| formula | system | functional | remark | E(+2/+1) − EV, with EV of Al0.25Ga0.75As [eV] | depth of the (+2/+1) level below the Al0.25Ga0.75As conduction band minimum [eV] |
|---|---|---|---|---|---|
| an As vacancy near the interface of pseudomorphic Al0.25Ga0.75As on GaAs(001) | 3.5 Å into the GaAs from interface 1, at a site bonded to 4 Ga | HSE06 | one site in one model; one charge is only metastable; this method missed its lab check | -0.09 | 1.67 |